* gas-phase silylation MoO2(acac)2 + SiHCl3 → MoO2(SiCl3)(acac) + Hacac, Hacac: acetylacetone (enol), acac: acetylacetonate: ωB97X-D3(BJ) length of the newly formed H–O bond in the second product 1.01 Å, Mayer bond order of the new H-O bond in the second product 0.86